HSE12 gives a FeNi2(10-10) slab [P-62m] (film 5.9 angstroms in thickness) a theoretical band gap of 0.00 eV.
HSE06 predicts that the (100) surface of LaAuAl [Imm2] (9.2 Å film) has a theoretical band gap of 0.00 eV.
vdW-DF2 gives Co2CuNiP2 [P-4m2] a theoretical band gap of 0.00 eV.
BEEF-vdW gives an In5Al(010) slab [Cmmm] (film 13.2 angstroms in thickness) a theoretical band gap of 0.00 eV.
HSE06 gives a ScCo(110) slab [Pm-3m] (film 10.9 angstroms in thickness) a theoretical band gap of 0.00 eV. In experiments on bulk ScCo (CsCl type, Pm-3m), the band gap is 0 eV (a metal, no gap).
PBEsol predicts that In3Ga3P2As4 [Pm] (remark: doubtful: the gap is so narrow that the bands may be crossed or inverted) has a theoretical band gap of 0.11 eV.
HSE06 predicts that a CoPdP(100) slab [P4/nmm] (film 7.1 angstroms in thickness) has a theoretical band gap of 0.00 eV.
SCAN+rVV10 gives the (010) surface of CaMg2S3 [Immm] (5.4 Å film) a theoretical band gap of 3.78 eV.